Within DFT (LDA), Si5CGe4 (R3m, no. 160) (remark: doubtful: it includes the strain energy of another functional's geometry) is found to have an energy of formation of 0.25 eV/atom.